Computed values

Q: What does r2SCAN+D3(BJ)-ATM give for zinc monoselenide (uniaxial strain ε = -1.5% along [001])?
A: The E_strained − E_unstrained is 0.791 meV/atom and the σ_uniaxial (tensile > 0) is -0.737 GPa.

Task: estimate the vdW-DF3-opt2 result for SnMgSe₂ (space group P3̄m1).
Answer: formation energy per atom -0.83 eV per atom

Q: What does DFT (r2SCAN) give for AuCaSrSb (space group F4̄3m)?
A: The volume per atom is 28.6 Å³/atom.

Q: What does AM05 give for Ir₇Fe (space group Fm3̄m) (remark: not the ground state)?
A: The formation energy per atom is -0.01 eV per atom.